formula; symmetry; case; theory; remark; result
Ta; Im-3m, cubic; Sn_Ta at the 1/2⟨111⟩ screw dislocation, slip vector 1/2⟨111⟩, line sense along ⟨111⟩, one defect per 8.5 Å of dislocation length; DFT (PBEsol); -; "distance from Sn to its nearest atom (at the core) 2.83 Å; Löwdin charge of Sn (at the core) -0.32 e; distance of its best site from the core's centre 3.0 Å; excess Voronoi volume of its best site in the clean core 0.6 %"
a-InGaZnO4 obtained at a quenching rate of 3 K ps⁻¹; -; "O atom (bonded to 1 In and 3 Ga; 3.10 Å from the defect) at an O vacancy (charge 0; the missing O was bonded to 3 In and 1 Zn; nearest metals In at 1.4 Å, In at 2.0 Å, In at 2.7 Å, Zn at 2.7 Å and Ga at 3.1 Å)"; HSE06 on r²SCAN geometries; "such values missed their lab check; a learned potential made the glass; it may ionize in a larger cell"; quadrupole coupling C_Q of ¹⁷O 2.73 MHz
gas-phase reaction Al(CH3CH(CH2)CH3)2(iPr-amd) → Al(CH3CH(CH2)CH3)2 + iPr-amd; -; iPr-amd: N,N'-diisopropylacetamidinate; RPBE//PBE0-D3(BJ); not checked against measurements; reaction enthalpy at 298 K 405.0 kJ/mol
Hf0.5Zr0.5O2:Ge (polar orthorhombic, Pca2_1) with Ge on 3.12% of cation sites and 3.12% of O sites vacant, the vacancies uncompensated; -; zero stress, one Zr16Hf15GeO62 SQS supercell, coherent switching path through the t-phase; r²SCAN+rVV10; -; "mean travel of the anions relative to the cations 0.514 Å; effective charge of an anion over its travel -2.02 e"
gaseous GaF2(OCH3); -; -; ωB97M-V//r²SCAN+rVV10; only r2SCAN+rVV10 has a lab check's verdict; dimerisation energy (per dimer, negative if bound) -2.49 eV
non-crystalline HfO2 with 6.7 surface OH groups per square nanometer; -; "HfI4 adsorbed on a full inhibitor layer of trimethoxy(propyl)silane (bound by Si(nPr)(OMe)3 + H* → SiC5H13O2* + CH4O; 2.5 per nm²), in-plane cell area 1.19 nm², pressure of the gas 10 Pa"; transition-state theory on ωB97M-V//r²SCAN+rVV10; "not checked against measurements; one patch of a glass that a learned potential made; with estimated vibrations"; log10 of the equilibrium fractional coverage by the intact molecule, ignoring reactions (250 °C) -8.6
non-crystalline SiO2 with 4.1 surface OH groups per square nanometer; -; "bis(cyclopentadienyl)cobalt adsorbed on a full inhibitor layer of (dimethylamino)trimethylsilane (bound by SiMe3(NMe2) + H* → SiC3H9* + C2H7N; 2.8 per nm²), less one molecule per cell,, slab cell with a surface area of 1.45 nm²"; transition-state theory on r²SCAN+rVV10; "not checked against measurements; one patch of a glass that a learned potential made; the slab has a lower form; with estimated vibrations"; "Arrhenius activation energy of molecular desorption (250 °C) 0.61 eV; log10 of the prefactor of molecular desorption in s⁻¹ (250 °C) 16.2; log10 of the rate constant of molecular desorption in s⁻¹ (150 °C) 8.9; log10 of the rate constant of molecular desorption in s⁻¹ (250 °C) 10.3; log10 of the rate constant of molecular desorption in s⁻¹ (350 °C) 11.2"
clean (0001) facet of Ru; -; "reaction HfCl4 → HfCl3* + Cl* at a full inhibitor layer of 2,2,6,6-tetramethyl-3,5-heptanedione (enol) (bound by Hthd → C11H19O2* + ½ H2; 1.9 per nm²), slab cell with a surface area of 1.57 nm²"; r²SCAN+rVV10; "not checked against measurements; a higher saddle may lie on the way; other bonds change too; the inhibitors move aside, over an unknown barrier"; "transition-state energy (relative to the separated reactants) -2.15 eV; shift of the transition-state energy by the inhibitor (inhibited less uninhibited surface, each at its best site) 0.67 eV"